{"formula": "Nb4Si3", "sg": "I-43d", "xc": "r²SCAN", "net spin moment [μB/atom]": 0.00}
{"formula": "CoMnGaCrN4", "sg": "P4/nmm", "xc": "r²SCAN", "remark": "the magnetic order is undecided", "net spin moment [μB/atom]": 0.01}
{"formula": "La2FeS4", "sg": "P21/m", "xc": "r2SCAN+rVV10", "net spin moment [μB/atom]": 0.00}
{"formula": "Sr2AlS3", "sg": "C2/m", "xc": "r²SCAN", "net spin moment [μB/atom]": 0.00}
{"formula": "Mg2BeO3", "sg": "P-62m", "xc": "r²SCAN", "net spin moment [μB/atom]": 0.00}
{"formula": "Ir2MnSn", "sg": "I-4m2", "xc": "r²SCAN", "net spin moment [μB/atom]": 0.00}
{"formula": "CaLa2ZrSe6", "sg": "Pnnm", "xc": "r2SCAN+rVV10", "net spin moment [μB/atom]": 0.00}
{"formula": "BiAsS3", "sg": "P-3m1", "xc": "r2SCAN+rVV10", "net spin moment [μB/atom]": 0.00}
{"formula": "Mn4Fe5", "sg": "I4/mmm", "xc": "r²SCAN", "net spin moment [μB/atom]": 0.28}
{"formula": "NbV3O4", "sg": "P4mm", "xc": "HSE06", "net spin moment [μB/atom]": 0.00}
{"formula": "Ni2InAlO5", "sg": "P-1", "xc": "r2SCAN+U", "remark": "the magnetic order is undecided", "net spin moment [μB/atom]": 0.22}
{"formula": "CaTiNb2N5", "sg": "P21/m", "xc": "r²SCAN", "net spin moment [μB/atom]": 0.00}
{"formula": "La2MnPN2", "sg": "P4/mmm", "xc": "r²SCAN", "net spin moment [μB/atom]": 0.00}
{"formula": "Sc2Sn3Sb2S12", "sg": "C2/m", "xc": "HSE06+D3", "net spin moment [μB/atom]": 0.00}
{"formula": "iron(II) oxide (FeO)", "sg": "I4/mmm", "xc": "r2SCAN+U", "net spin moment [μB/atom]": 0.00}
{"formula": "Ti6N", "sg": "R-3", "xc": "r²SCAN", "net spin moment [μB/atom]": 0.00}
{"formula": "Co3Pd2Cu4H5", "sg": "I4/mmm", "xc": "r²SCAN", "net spin moment [μB/atom]": 0.00}
{"formula": "MgSb2S4", "sg": "Fd-3m", "xc": "r²SCAN", "net spin moment [μB/atom]": 0.00}
{"formula": "Co2VO5", "sg": "C2/m", "xc": "r2SCAN+U", "net spin moment [μB/atom]": 0.88}
{"formula": "Ru2VO4F2", "sg": "Cmmm", "xc": "r2SCAN+U", "remark": "the magnetic order is undecided", "net spin moment [μB/atom]": 0.27}
{"formula": "CrSiO4(TeO3)", "sg": "R3", "xc": "r2SCAN+rVV10", "net spin moment [μB/atom]": 0.00}
{"formula": "LiMgSc5V2N8", "sg": "P3m1", "xc": "r²SCAN", "net spin moment [μB/atom]": 0.00}
{"formula": "HfMnNiZn2Ge4", "sg": "P3m1", "xc": "r²SCAN", "net spin moment [μB/atom]": 0.01}
{"formula": "wurtzite lithium iodide", "xc": "r²SCAN", "net spin moment [μB/atom]": 0.00}
{"formula": "TiCF7", "sg": "P21/c", "xc": "r2SCAN+U+rVV10", "net spin moment [μB/atom]": 0.00}
{"formula": "Ta2PtSn3", "sg": "Cmmm", "xc": "r²SCAN", "net spin moment [μB/atom]": 0.00}
{"formula": "SrLaFeTaO6", "sg": "Pc", "xc": "r2SCAN+U", "net spin moment [μB/atom]": 0.00}
{"formula": "Fe3MoO6", "sg": "Ia-3", "xc": "HSE06", "remark": "the magnetic order is undecided", "net spin moment [μB/atom]": 0.20}
{"formula": "RhIr2S4", "sg": "Fd-3m", "xc": "r²SCAN", "net spin moment [μB/atom]": 0.00}
{"formula": "Zn2BeSe3", "sg": "Cmc21", "xc": "r2SCAN+rVV10", "net spin moment [μB/atom]": 0.00}
{"formula": "HfTe", "sg": "P4/nmm", "xc": "r²SCAN", "net spin moment [μB/atom]": 0.00}
{"formula": "CsKCoH3", "sg": "Cmcm", "xc": "r²SCAN", "net spin moment [μB/atom]": 0.00}